DFT results

According to PBEsol, ZrPt2Ag [I4/mmm] has a volume of 16.4 Å³ per atom.
At the rMS-RPBEl level, InGaNBi [P3m1] (remark: doubtful) shows a mean Fermi velocity of 7.739 10⁵ m/s.
At the SevenNet-l3i5 (machine-learned potential) level, HfTaMn2 [P4/mmm] shows a volume of 15.2 Å³ per atom.
At the PET-MAD-S 1.6+D3(BJ) (machine-learned potential) level, Sr2LuAgF8 [I4/mmm] (remark: without LO-TO splitting) shows a top optical phonon of 425 cm⁻¹.
At the r²SCAN level, Cu2ZnHfS4 [I-42m] shows a lowest optical phonon at the zone centre (negative if imaginary) of 66.58 cm⁻¹.
At the TPSS level, PtRh3 [P4/mmm] (on the lattice of PtAu3) shows a density of states within about 0.2 eV of the Fermi level of 1.920 states/eV per atom and a mean Fermi velocity of 3.079 10⁵ m/s.
According to r2SCAN+rVV10, Al4NAs3 [Amm2] (remark: doubtful: the average over energy may be far from the value at the Fermi level itself, and can even change the other way) has a density of states within about 0.2 eV of the Fermi level of 0.080 states/eV per atom.
According to rVV10, TiSSe [P3m1] has a density of states within about 0.4 eV of the Fermi level of 0.531 states/eV per atom.
According to r2SCAN+rVV10, ordered WSe0.25Te1.75 [Cm] (+1.6% uniaxial strain along [001]) has a volume of 25.3 Å³ per atom.
According to B3LYP+SOC, ZnTl2SiP4 [I-42m] has an elastic constant C33 of 98.03 GPa, an elastic constant C44 of 51.45 GPa, a Poisson's ratio (Hill average) of 0.241, a longitudinal speed of sound in a polycrystal of 4.590 km/s, a transverse speed of sound in a polycrystal of 2.681 km/s and an elastic Debye temperature of 307.6 K.
According to PBEsol, TiSi3C4 [Amm2] has a static permittivity of 15.3.
According to PBEsol, Nb2V2CN3 [P3m1] has a density of states within about 0.2 eV of the Fermi level of 0.518 states/eV per atom, a shear modulus (Hill average) of 213.5 GPa, a Young's modulus (Hill average) of 525.2 GPa, an elastic constant C11 of 538.0 GPa, an elastic constant C12 of 202.2 GPa and an elastic constant C13 of 163.7 GPa.
According to HSE06, AlN [P42/mnm] (-2% biaxial strain in the (110) plane) has a calculated band gap of 5.42 eV. Measurements on unstrained AlN (wurtzite, P63mc) find a band gap of 6.0 eV (300 K).
According to r²SCAN, M'-LuTaO4 [P2/c] has an energy of formation of -3.55 eV per atom.
At the HSE06 level, Li2SnPbSe3 [Cm] shows a mean distance from Sn to its 5 nearest neighbours of 2.970 Å and a mean distance from Pb to its 5 nearest neighbours of 3.041 Å.
According to r²SCAN, Ba4CuPdO6 [C2/m] has a density of 6.543 g/cm³, a mean distance to the nearest neighbour of 2.218 Å, a lattice constant a of 5.599 Å, a lattice constant b of 13.22 Å, a lattice constant c of 5.602 Å and a β of the conventional cell of 93.80 °.
According to rVV10, ThOHBr [R-3m] has a bulk modulus of 49 GPa.
At the vdW-DF3-opt1 level, LiHfRhPb [F-43m] shows a lowest optical phonon at the zone centre (negative if imaginary) of 129.6 cm⁻¹.
According to PBEsol, Sr2SnSe3 [P-3m1] has a volume of 29.0 Å³ per atom.
At the HSE06 level, Ga5NAs4 [I-4m2] shows a calculated smallest direct gap of 0.692 eV and a hole mass (harmonic mean over directions) of 0.131 m_e.
According to r²SCAN, CdSiGeO5 [C2/c] (remark: without LO-TO splitting) has a top optical phonon of 923 cm⁻¹.
According to PET-OMat-S+D3(BJ) (machine-learned potential), CuBiS2 [Pnma] (-2.4% uniaxial strain along [001], other dimensions held) has an energy relative to the unstrained cell of 3.981 meV/atom and a uniaxial stress, positive in tension of -2.599 GPa.
At the PBEsol level, Zr4PdHg [P4/mmm] shows a volume of 20.6 Å³ per atom.
According to HSE06, ordered Cd0.75Zn0.25S0.25Te0.75 [R3m] (+3% biaxial strain in the (11-20) plane) has a calculated band gap of 0.86 eV.
According to optB88-vdW, MgMoCl6 [R-3] has a net moment of 0.25 μB per atom.
At the PBEsol level, Au2Ag [Immm] shows a transverse speed of sound in a polycrystal of 1.396 km/s and an elastic Debye temperature of 183.7 K.
According to HSE06, Rb2ThAu2Te4 [C2/m] (on the lattice of K2ThAu2Te4) has a calculated band gap of 1.21 eV.
According to r²SCAN, orthorhombic PtGe (-3% biaxial strain in the (001) plane) has a density of states within about 0.2 eV of the Fermi level of 0.282 states/eV per atom, an energy relative to the unstrained cell of 23.14 meV/atom and a mean in-plane stress, positive in tension of -7.443 GPa.
At the PBEsol level, RuGe2 [C2/m] (-1% uniaxial strain along [100]) shows a density of states within about 0.2 eV of the Fermi level of 0.247 states/eV per atom, an energy relative to the unstrained cell of 1.527 meV/atom and a uniaxial stress, positive in tension of -3.085 GPa.
At the r²SCAN level, Rb2TeCl4I2 [I4/mmm] (at 4.5 GPa) shows a volume of 29.6 Å³ per atom.
According to r2SCAN-L, Pb6S5Te [C2/m] (remark: doubtful) has a hole mass (harmonic mean over directions) of 0.168 m_e.
At the PBEsol level, LiGaS2 [I-42d] shows a mean electron mass of 0.33 electron masses.